Calculated properties

amorphous InGaZnO4 of low density (5.53 g/cm³), O atom (bonded to 2 Ga and 1 Zn; 1.77 Å from the defect) at interstitial H (charge -1; as a hydroxyl; nearest metals Ga at 2.4 Å, In at 2.6 Å, In at 2.8 Å, Ga at 2.8 Å and In at 2.8 Å) by DFT-r2SCAN (remark: not checked against measurements; a learned potential made the glass; the structure isn't a minimum in HSE06; metals trap two of the electrons, and in HSE06 such forms are almost never as stable as charge +1; includes a lasting rearrangement of the glass; without the cell's charged background, about 0.2 eV higher per unit of positive charge; with the core hole its sign may differ) → O 1s binding energy shift in the initial-state approximation, relative to the O mean in the pristine film 0.23 eV, O 1s BE shift (initial state only, same atom, defective minus pristine) 0.14 eV